Calculated properties

Within HSE06, a native oxygen interstitial adjacent to aluminum on the gallium site (Oᵢ–Al_Ga) in monoclinic gallium sesquioxide (charge -1, spin 1/2, on the Ga site with 6 O at a mean 2.00 Å, about C1 symmetry, nucleus: Ga with 6 O at 1.93 to 2.19 Å, 2.49 Å from the atom with the most spin) (remark: this charge is never the stable one) is found to have a ⁶⁹Ga nuclear quadrupole coupling eQV_zz/h of 23.6 MHz, an electric field gradient asymmetry parameter of 0.46, an integrated spin magnetization in the atom's Voronoi volume of -0.006 electrons, a s contribution to the site's PAW-sphere spin magnetisation of -0.002 electrons and a net p-electron spin within the atom's projector augmented-wave sphere of -0.004 electrons. B on Ga's site next to a vacancy of Ga in wurtzite GaN [P63mc] (charge -1, spin 1, about C1 symmetry, nucleus: Ga with 4 N at 1.92 to 1.96 Å, 5.26 Å from the atom with the most spin) was studied in DD-PBE0 on HSE06 geometries, where its ⁶⁹Ga nuclear quadrupole coupling eQV_zz/h equals 12.2 MHz and its integrated spin magnetization in the atom's Voronoi volume equals -0.005 electrons. Fluorine in an interstitial position (Fᵢ) in indium gallium zinc oxide [No. 10] (Ga and Zn ordered in rows, charge 0, spin 1/2, about Cs symmetry, nucleus: Ga with 5 O at 1.90 to 2.00 Å, 2.0 Å from the atom with the most spin) was studied in HSE06, where its ⁶⁹Ga nuclear quadrupole coupling eQV_zz/h equals 10.5 MHz, its electric field gradient asymmetry parameter equals 0.55, its integrated spin magnetization in the atom's Voronoi volume equals -0.012 electrons, its s contribution to the site's PAW-sphere spin magnetisation equals -0.007 electrons, its net p-electron spin within the atom's projector augmented-wave sphere equals -0.009 electrons and its d-orbital spin population in the atom's PAW sphere equals 0.001 electrons. Nitrogen on the oxygen site adjacent to gallium on the silicon site (N_O–Ga_Si) in α-quartz silicon(IV) oxide (charge 0, spin 1, about C1 symmetry, nucleus: Ga with 3 O at 1.76 to 1.77 Å and 1 N at 2.00 Å, part of the defect, 2.0 Å from the atom with the most spin) was studied in r2SCAN on HSE06 geometries, where its ⁶⁹Ga nuclear quadrupole coupling eQV_zz/h equals 49.1 MHz and its integrated spin magnetization in the atom's Voronoi volume equals -0.006 electrons.